Compound, Space group, Case, Method, Remark, Result
thortveitite (Sc2Si2O7), C2/m, "Gd substituting for Sc, 1 in 8", PET-OMat-S (machine-learned potential), -, substitutional energy -0.07 eV
rhombohedral Ge₂O₃, R3̄, "atomically thin sheet, 2-layer-thick film", mBEEF, -, electron affinity χ 2.42 eV
monoclinic Zn₂CdHg₄STe₆, Cm, -, Stillinger-Weber (force field), -, volume per atom 30.6 Å^3/atom
monoclinic Hf₆ZrNbN₈, Cm, "neutral zirconium on the hafnium site (site 2 of 6), 48-atom simulation cell, with respect to the elemental phases", DFT (PBEsol), -, ΔEf -0.16 eV
Ir5CoAl4, -, "(110) film, about 8 Å thick, with Cu for the outermost Co", DFT (r2SCAN), -, magnetization M 0.15 Bohr magnetons per atom
triclinic Ge₆SiC, P1, "neutral germanium vacancy (site 6 of 6), 32-atom simulation cell, with respect to the elemental phases", DFT (LDA), doubtful: it includes the strain energy of another functional's geometry, ΔEf 1.21 eV
Zr2CrN3, Immm, "(010) surface, 6.7 Å film", HISS, -, calculated bandgap 0.00 eV
orthorhombic ytterbium fluoride, -, -, SCAN+rVV10, 4f levels left out, calculated direct band gap 8.858 eV
orthorhombic Ta₅Ti₃C₈, C222, "magnesium-on-titanium substitution (site 2 of 2), substituted fraction x = 1/6", r2SCAN+D3(BJ)-ATM+SOC, -, density of electronic states g(E) within roughly 0.4 eV on either side of the Fermi level 0.262 states/eV per atom
tetragonal Sc₄FeRh₃, I4/mmm, "(100)-oriented surface, 8.9 Å thick layer", DFT (PBEsol), -, density of electronic states g(E) within roughly 0.2 eV on either side of the Fermi level 0.823 states/eV per atom; spin polarization near EF -32.33 %; largest local spin magnetic moment μ_spin 2.156 μB
monoclinic Na₂Tl₃Br₅, C2/m, "(110)-oriented surface, 8.4 Å thick layer", hybrid DFT (HSE06), -, surface energy per unit area 0.19 J/m^2
monoclinic CoAl₇, P2/m, -, SevenNet-l3i5 (machine-learned potential), -, VRH shear modulus G 26.42 GPa; aggregate Young's modulus Y (VRH) 71.82 GPa; isotropic Poisson ratio (VRH) 0.359